DFT results

When the elementary step IrF6* → IrF5* + F* on F-covered Ir(211) with 11.0 preadsorbed F atoms per nm² (1.09 nm² cell) is calculated with harmonic transition-state theory on rev-vdW-DF2 (remark: this method missed its lab check on clean surfaces' barriers; the layer rearranges into a higher form than its reference, and a lower one may exist; the barrier may be too high, as the path starts above the reactants' lowest state; a lower path, on which other bonds change too, may exist; may be too fast, as any rise to the separated fragments isn't counted), the lg(k_fwd/s⁻¹) at 200 °C is 3.5, the lg(k_fwd/s⁻¹) at 300 °C is 5.1 and the lg(k_fwd/s⁻¹) at 400 °C is 6.3.
When the reaction Rh(hfac)(CO)2* → Rh(CO)2* + hfac* on Rh(111) precovered with 23.5 B per nm² (1.57 nm² cell, hfac: hexafluoroacetylacetonate) is calculated with harmonic transition-state theory on RPBE//rev-vdW-DF2 (remark: the surface itself rearranges; the layer has a lower arrangement that the search missed; the saddle has no imaginary mode on a rigid slab; the search may have missed a lower arrangement of the layer; DFT didn't follow the whole path; an earlier saddle may be higher; may be too fast, as any rise to the separated fragments isn't counted), the lg(k_fwd/s⁻¹) at 200 °C is 2.8, the lg(k_fwd/s⁻¹) at 300 °C is 4.5 and the lg(k_fwd/s⁻¹) at 400 °C is 5.6.
When the reaction (CH3)2NNH2* → N(CH3)2* + NH2* on Ru(0001) precovered with 2.9 tmm per nm² (1.02 nm² cell, tmm: trimethylenemethane) is calculated with harmonic transition-state theory on rev-vdW-DF2 (remark: this method missed its lab check on clean surfaces' barriers; may be too fast, as any rise to the separated fragments isn't counted), the lg(k_fwd/s⁻¹) at 200 °C is 7.6, the lg(k_fwd/s⁻¹) at 300 °C is 8.5 and the lg(k_fwd/s⁻¹) at 400 °C is 9.1.